When the (10-1) surface of V2S3 in P21/m is calculated with r2SCAN (remark: on (10−1), next to S and V), the barrier to splitting adsorbed H2 in r2SCAN is 1.46 eV, the barrier to splitting gaseous H2 in r2SCAN is 1.35 eV, the energy of H2's fragments side by side in r2SCAN is 0.97 eV and the transition-state energy for splitting H2 in r2SCAN is 1.35 eV. We ran r²SCAN+rVV10 on Sn(NO3)4 in P21/c and found that its formation energy is -0.51 eV per atom. We ran r2SCAN on ZrNb2C2 (zirconium niobium carbide) in Fddd and found that its volume is 13.9 Å³ per atom. We ran r²SCAN+rVV10 on In10MgSe10S6 in Pnnm and found that its formation energy is -0.76 eV per atom. We ran r²SCAN+rVV10 on NbSeS in P-3m1 and found that its barrier to sliding is 1.85 meV/Å² and its barrier to sliding, at the harder gap if there are two is 2.78 meV/Å². When Ba4Te3 (barium telluride) in R-3m is calculated with r²SCAN+rVV10, the volume is 48.2 Å³ per atom. When MgV2O6·2H2O in C2/m is calculated with r²SCAN+rVV10, the magnetic moment is 0.00 μB per atom. When Ni6Cs4BC27Te8 in Pm is calculated with r2SCAN, the formation energy is -0.21 eV per atom.